DFT results

Compound  Symmetry  Theory  Result
LiGe2N3  Cmc21, no. 36  DFT (r2SCAN)  ion-clamped dielectric constant 4.82; lowest optical phonon frequency at Γ 166 cm^-1; highest zone-centre vibrational frequency including the LO shift 957 cm^-1
SrHgF4 (strontium mercury fluoride)  I41/amd, no. 141  DFT (r2SCAN)  ion-clamped dielectric constant 2.68